monoclinic InAl$_2$Cu$_3$Se$_6$ (C2, no. 5); GAM; calculated direct gap E$_g$,dir 0.828 eV
NaTe (Pbam); MS2; calculated direct gap E$_g$,dir 0.555 eV
monoclinic AgLi$_2$AsSeS$_3$ (Cm, no. 8); DFT-HSE06; calculated direct gap E$_g$,dir 2.787 eV
cubic Pb$_2$TiCaO$_6$ (F$\bar{4}$3m, no. 216), on the lattice of CaZrPb2O6; DFT-PBEsol (remark: doubtful: two programs disagree under PBEsol); calculated direct gap E$_g$,dir 1.288 eV
tetragonal ScCs$_2$I$_5$ (P4/mmm, no. 123), +0.75% uniaxial strain along [001]; DFT-HSE06; calculated direct gap E$_g$,dir 3.137 eV; strain energy per atom 0.232 meV atom⁻¹; axial stress under uniaxial loading (tensile positive) 0.202 GPa
tetragonal beta-Bi$_2$O$_3$; HSEsol; calculated direct gap E$_g$,dir 2.738 eV; vs experimental value: band gap = 2.58 eV (β, tetragonal)
SrLaAgSTe2 (Cmcm); DFT-HSE06; calculated direct gap E$_g$,dir 1.986 eV
MgZn6Te7 (R3m); DFT-PBEsol; calculated direct gap E$_g$,dir 1.248 eV
orthorhombic LuSiNO$_2$ (Imma, no. 74); DFT (LDA); calculated direct gap E$_g$,dir 2.097 eV
hexagonal YCl$_3$ (P6$_3$/m, no. 176); evGW0@r2SCAN; calculated direct gap E$_g$,dir 6.773 eV
21H-SiC, +3% biaxial strain in the (0001) plane, other dimensions held; DFT-HSE06; calculated direct gap E$_g$,dir 3.644 eV; vs experimental value: unstrained SiC (cubic, F-43m): smallest direct gap = 6.0 eV (300 K)
Zn2SiO4 (I-42d), at 7.5 GPa; r2SCANh; calculated direct gap E$_g$,dir 4.585 eV; vs experimental value: Zn2SiO4 (willemite, R-3) at ambient pressure: band gap = 5.4 eV
cubic Y$_2$CaO$_4$ (Fd$\bar{3}$m, no. 227), on the lattice of CaLa2O4; DFT-HSE06; calculated direct gap E$_g$,dir 5.077 eV
trigonal PbBeNa$_2$P$_2$ (P3m1, no. 156), -3% biaxial strain in the (0001) plane, other dimensions held; DFT-HSE06; calculated direct gap E$_g$,dir 0.977 eV; strain energy per atom 19.15 meV atom⁻¹; average in-plane stress (tensile positive) -4.911 GPa
monoclinic TlKO (C2/m, no. 12), -2.4% uniaxial strain along [010]; evGW@r2SCAN; calculated direct gap E$_g$,dir 3.123 eV
Cd3STe2 (Imm2), -3% biaxial strain in the (001) plane; DFT-PBEsol; calculated direct gap E$_g$,dir 0.427 eV